DFT results

amorphous SiO2 film on a monolayer of MoS2, O vacancy (charge 0; 2.7 Å into the amorphous SiO2 from the interface; nearest its centre are Si at 1.4 Å, Si at 1.4 Å and O at 2.3 Å) in a stack by PBEsol on HSE06+D3(BJ) geometries (remark: atoms' shifts narrowly missed their lab check; one small model of the interface) → initial-state O 1s binding-energy shift caused by the defect (one atom 2.8 Å from the defect's centre) -0.01 eV, initial-state Si 2p binding-energy shift caused by the defect (one atom 3.7 Å from the defect's centre) 0.07 eV, initial-state O 1s binding-energy shift caused by the defect (one atom 3.7 Å from the defect's centre) -0.10 eV, initial-state Si 2p binding-energy shift caused by the defect (one atom 3.8 Å from the defect's centre) 0.10 eV, initial-state Si 2p binding-energy shift caused by the defect (mean over 2 atoms 3.9 Å from the defect's centre) -0.03 eV, initial-state O 1s binding-energy shift caused by the defect (one atom 4.0 Å from the defect's centre, the lower in value of 2 sorts there) -0.06 eV
amorphous Al2O3/amorphous In3GaZn2O8 heterostructure, Al on In's site with added H (charge +1; 6.9 Å into the amorphous In3GaZn2O8 from the interface; nearest its centre are O at 1.0 Å, Al at 1.4 Å and H at 1.4 Å) in a stack by PBEsol on HSE06 geometries (remark: atoms' shifts narrowly missed their lab check; one small model of the interface) → initial-state O 1s binding-energy shift caused by the defect (one atom 3.6 Å from the defect's centre) 0.29 eV, initial-state In 3d binding-energy shift caused by the defect (one atom 3.7 Å from the defect's centre) 0.12 eV, initial-state In 3d binding-energy shift caused by the defect (one atom 4.1 Å from the defect's centre) 0.35 eV, initial-state Zn 2p binding-energy shift caused by the defect (one atom 4.1 Å from the defect's centre) 0.25 eV
Si2N2O/Si(001) interface, O vacancy (charge +2; 2.8 Å into the amorphous Si2N2O from the interface; nearest its centre are O at 2.1 Å, O at 2.2 Å and Si at 2.6 Å) in a stack by PBEsol on HSE06 geometries (remark: atoms' shifts narrowly missed their lab check; one small model of the interface) → initial-state O 1s binding-energy shift caused by the defect (one atom 2.1 Å from the defect's centre) 1.20 eV, initial-state O 1s binding-energy shift caused by the defect (one atom 2.2 Å from the defect's centre) 1.28 eV, initial-state Si 2p binding-energy shift caused by the defect (one atom 2.6 Å from the defect's centre) 1.00 eV, initial-state N 1s binding-energy shift caused by the defect (one atom 2.8 Å from the defect's centre) 1.14 eV, initial-state Si 2p binding-energy shift caused by the defect (one atom 2.8 Å from the defect's centre, the lower in value of 2 sorts there) 0.77 eV, initial-state Si 2p binding-energy shift caused by the defect (one atom 2.8 Å from the defect's centre, the higher in value of 2 sorts there) 0.99 eV
orthorhombic-phase (100) Hf0.5Zr0.5O2 on top of a-SiO2, O vacancy (charge +2; 0.6 Å into the amorphous SiO2 from the interface; nearest its centre are O at 1.5 Å, O at 2.0 Å and Si at 2.2 Å) in a stack by PBEsol on HSE06 geometries (remark: atoms' shifts narrowly missed their lab check; one small model of the interface; the alloy is an ordered stand-in; includes a wider rearrangement of the stack; atoms move off their sites) → initial-state O 1s binding-energy shift caused by the defect (one atom 1.5 Å from the defect's centre) 0.31 eV, initial-state O 1s binding-energy shift caused by the defect (one atom 2.0 Å from the defect's centre) -0.92 eV, initial-state Si 2p binding-energy shift caused by the defect (one atom 2.2 Å from the defect's centre) 0.38 eV, initial-state Hf 4f binding-energy shift caused by the defect (one atom 2.3 Å from the defect's centre) 0.03 eV, initial-state O 1s binding-energy shift caused by the defect (one atom 2.3 Å from the defect's centre) 1.16 eV, initial-state O 1s binding-energy shift caused by the defect (one atom 2.6 Å from the defect's centre) 0.55 eV